## Hf2IrPdSi2 in P21/m, no. 11
HSE06 results
remark: doubtful: it includes the strain energy of another functional's geometry
ΔE vs. P21/c order: 12.15 meV atom⁻¹

## CaMgO4 in P21/c, no. 14, P-1 ordered phase, 67% dissimilar pairs
TM results
ΔE vs. P21/c order: 0 meV atom⁻¹